First-principles data

According to HSE06 hybrid DFT, a vacancy of Ge next to a vacancy of Ge in diamond-cubic Ge (Fd-3m) (remark: another spin is within 0.1 eV) has a total magnetization for charge state q = -2 of 2 μB.